Simulation summary

Q: What does r2SCAN with HSE06 band edges give for a B-for-Si substitution (BSi) in 27R-silicon carbide (Wyckoff site 3a, (x, y, z) = (0, 0, 0.44), atomic chemical potentials minimizing the defect formation energy) (remark: further charges may be stable)?
A: The formation energy for E_F in the middle of the band gap is 1.51 eV.

Task: estimate the r2SCAN with HSE06 band edges result for a Mg antisite on the Ti site (MgTi) in triclinic Mg₄TiN₄ (P1̄) (in the growth environment that most promotes this defect) (remark: further charges may be stable).
Answer: formation energy for E_F in the middle of the band gap 2.73 eV